Computed values

sulfur-containing Σ = 13 (431)[-111] symmetrical tilt boundary in body-centred cubic Mo, areal solute density 0.99 atoms/nm² | DFT-PBEsol (remark: the same calculation in r2SCAN missed its lab check) | E$_{seg}$ at the most stable site (reference: most stable site in bulk Mo, negative = bound): -1.81 eV